First-principles data

LAK run on RuRh in C2/m (remark: doubtful: it includes the strain energy of another functional's geometry) finished: ΔE_mix vs. P63/mmc Ru and P63/mmc Rh = 18.78 meV atom⁻¹